Computed values

- La$_{2}$CuTiS$_{5}$ in Cmc2$_{1}$: r2SCAN meta-GGA calculated lowest direct bandgap 0.88 eV
- Ba5SiO4Cl6 in C2/c: r2SCAN meta-GGA calculated lowest direct bandgap 5.36 eV